[DFT-PBEsol] interstitial C at the asymmetric 52.2° grain boundary (3 -4 0)/(2 -11 10) (Σ75) in bcc W, site ranked 17 of 135 from the most stable by a learned potential, 0.66 solute atoms per nm² (remark: not checked against measurements): solute energy relative to that at its most favourable site in bulk W (negative values indicate a segregation tendency) = -2.26 eV